Ga2NiCo4Rh [R-3m, no. 166]
functional: GGA-PBEsol
net spin moment: 0.74 μB/atom

La2ScLuO6 [Pm], on the lattice of La2YLuO6
functional: HSE
calculated band gap: 5.36 eV

GaRh2Fe [P4/mmm, no. 123]
functional: SCAN+rVV10
remark: doubtful: it includes the strain energy of another functional's geometry
E_form: -0.53 eV per atom

Al2GaInN3P [Imm2, no. 44]
functional: r²SCAN
configurational energy (Cm ordering taken as zero): 6.631 meV atom⁻¹